Calculated properties

Task: estimate the Stillinger-Weber (force field) result for CdZn<sub>3</sub>Se<sub>4</sub> (Cm, No. 8).
Answer: enthalpy of mixing ΔH<sub>mix</sub> from the P63mc end members CdSe and ZnSe 11.90 meV atom⁻¹